DFT results

Crystal & Symmetry & Case & Functional & Remark & Result \\
\hline
4H-silicon carbide & P6$_3$mc, No. 186 & Ti$_{Si}$-C$_{Si}$ complex, 4H polytype, charge 0, C1 symmetry, local vibrational mode: the 3rd highest of 5 found about its light atoms, in a phonon gap & r2SCAN & its lab check passed, but had no case like this; the defect has a further local mode, which wasn't calculated & harmonic isotopic shift Δν relative to ¹²C on ¹³C labeling of the defect's C atom -3.8 1/cm; Δω$_{harm}$ (¹²C→¹³C, one C at 1.69 Å from defect C) -5.6 1/cm \\
amorphous SiO2 with 4.1 OH per nm² & - & reaction O-H* + SiMe3(NC4H8) → O-SiMe2(NC4H8)* + CH4 (first ligand exchange), 1.45 nm² cell & r2SCAN+rVV10 & one patch of a glass that a learned potential made; the reference surface relaxed to a lower form & ZPE contribution to the surface reaction barrier E$_a$, referenced to the adsorbed reactant -0.12 eV; ZPE contribution to the saddle-point energy relative to the separated reactants -0.08 eV; zero-point vibrational contribution to ΔE$_{ads}$ in the pre-reaction state 0.04 eV; difference in zero-point energy between the separated products and the separated reactants (products minus reactants) -0.03 eV \\
freestanding HfO$_2$ membrane with ($\bar{1}$11) faces and 5 cation layers, derived from the monoclinic P21/c polymorph & - & 4 HF adsorbed on each surface per 44 Å² cell & r2SCAN+rVV10 & not checked against measurements & d_1,2 (cation layers numbered from the surface, mean of both surfaces) 3.162 Å; d_2,3 (cation layers numbered from the surface, mean of both surfaces) 3.150 Å \\
single Ga atom on free-standing ML 1H-MoS$_2$ with an in-plane S divacancy, both vacancies in the top face at adjacent sites & - & initial adsorption site, atom arriving from below & r2SCAN+rVV10 & this method missed its lab check & height above the mid-plane of the sheet -3.43 Å \\
amorphous InGaZnO4 of low density (4.75 g/cm³) & - & O atom (bonded to 2 In and 1 Ga; 3.35 Å from the defect) at interstitial H (charge +1; as a hydroxyl; nearest metals In at 2.6 Å, In at 2.6 Å, In at 3.0 Å, Ga at 3.0 Å and Zn at 3.3 Å) & LAK on r2SCAN geometries & such values missed their lab check; a learned potential made the glass & NQCC C_Q for ¹⁷O 4.18 MHz \\
insertion reaction IrF$_6$ + SiCl$_2$ → Ir(SiCl$_2$F)F$_5$ in the gas phase & - & - & PW6B95-D3(BJ)//ωB97X-D3(BJ) & the same calculation in ωB97M-V missed its lab check on transition metals' reaction enthalpies; a species has a lower, rearranged form; strong spin-orbit coupling is left out & enthalpy change from reactants to products at 298 K -320.0 kJ/mol \\
TiCuSi & Pnma, No. 62 & geometry optimized at the r²SCAN level, axis convention b < a < c & HSE06 + Boltzmann transport with a constant mean free path & the same calculation in r2SCAN missed its lab check & n$_H$(295 K) from the magnitude of the mean Hall coefficient 2.22 ×10²² cm⁻³; Hall mobility per nm of mean free path at 295 K 1.46 cm²/(V s) \\
clean (110) facet of W & - & reaction MoO2Cl2 → MoO2Cl* + Cl* at a full inhibitor layer of 3-hexyne (bound by hexyne → C6H9* + ½ H2; 3.4 per nm²), surface cell area 1.48 nm², p = 10 Pa & transition-state theory on r2SCAN+rVV10 & not checked against measurements; from a constrained structure, not a true saddle; the top may be a constrained point on the way into the layer; with estimated vibrations & log10 of the forward prefactor in s⁻¹ at 400 °C, with the adsorbed state as the initial state 12.2; lg(k/s⁻¹) for the reaction starting from the adsorbed state, 400 °C 8.2 \\
Cu self-diffusion along the coincidence interface of Cu(111) with Al-terminated α-Al2O3(0001) & - & surface cell ratio 13:4, misorientation 13.9°, ε1 = -4.2% and ε2 = -4.2% in Al$_2$O$_3$ & r2SCAN & this method missed its lab check; an idealized interface; metastable, as the host can rebuild around the defect; the cell's two interfaces act on each other across the thin layer & diffusion activation energy along [$\bar{1}$01], including any defect formation 1.17 eV; diffusion activation energy along [1$\bar{2}$1], including any defect formation 1.17 eV; minimum activation energy over directions, referenced to bulk diffusion -0.79 eV \\
aqueous-phase Si–H hydrolysis by H2O in the SiH(SiH$_3$)$_2$-H cluster model of Si & - & associative route in pure H₂O, 3 explicit waters in addition to the reactants & r2SCAN-D4/SMD//B3LYP-D4 & this method missed its lab check & Gibbs free energy of association of the separated reactants into the reactant complex at 25 °C 22.1 kJ/mol; ΔG(INT) vs. separated reactants (adduct, 25 °C) 107.2 kJ/mol; G(TS2) − G(separated reactants) for Si–H cleavage with 2 H transfers at 25 °C 110.8 kJ/mol; product-complex free energy at 25 °C, referenced to the free reactants -26.7 kJ/mol \\
the Al vacancy on Sc-terminated CsCl-type ScAl(111) & - & ideal cut, lowest-energy termination & PBEsol & the same calculation in r2SCAN missed its lab check on pure metals' adatoms; this ideal face wouldn't be stable in equilibrium & barrier height for migration 1.56 eV; activation energy Q for diffusion, formation plus migration, at exact stoichiometry and 300 °C 2.67 eV \\
reaction star-C4* → CCC* + C* on Si-terminated IrSi(011) (axes b < a < c) & - & star-C4: three bare carbon atoms around a fourth & r2SCAN+rVV10//rev-vdW-DF2 & the same calculation in rev-vdW-DF2 missed its lab check & activation barrier relative to the adsorbed reactant 1.46 eV \\